compound, system, functional, remark, result
CHCHCHCHCHCHO_ads on rhodium (100), -, rev-vdW-DF2, this method missed its lab check, "energy of formation from CH4(g), H2O(g) and H2(g) 4.55 eV"
"acetic acid adsorbed on bare tetragonal SrTiO3(001), SrO-ended", "coverage 0.83 × 10¹⁴ cm⁻², molecular state", r2SCAN+rVV10, "the real surface's reconstruction is left out; at best metastable, as a reacted form is lower in r2SCAN+rVV10", "adsorbate charge state from Bader charge analysis (net charge, electron gain negative) -0.34 e; adsorbate-induced shift of the vacuum level 0.39 eV"
cubic diamond (carbon), "substitutional cadmium, overall spin moment 1 μB when the defect charge is -1, 0 μB when it is -2", r2SCAN meta-GGA, such energies were too low in their lab check, "Eem for electron capture at q = -1 (vertical, if radiative) 1.19 eV; vertical photoionisation energy for electron release from charge state -2 1.36 eV; Eem for hole capture at q = -2 (vertical, if radiative) 3.00 eV; vertical excitation energy from the VBM to the defect level, initial charge state -1 3.16 eV"
anatase TiO2(001) hydroxylated to 4.7 terminal OH groups/nm², "surface Ti atom (bonded to 6 O; 1.4 Å below the adsorbate-free surface's top heavy atom) beside the adsorbed product of the step O-H* + Ti(OEt)4 → O-Ti(OEt)3* + EtOH, 0.78 nm⁻² coverage", r2SCAN ΔSCF on r2SCAN+rVV10 geometries, "its lab check passed, but had no case like this; the real surface's full reconstruction is left out; the product may have lower forms; less sure for a transition metal in a compound", "Ti 2p3/2 binding energy shift relative to the substrate peak -0.39 eV; initial-state term of ΔEB(Ti 2p3/2) relative to the substrate line -0.58 eV; Ti 2p3/2 XPS shift due to final-state effects, measured from the substrate's own peak 0.19 eV"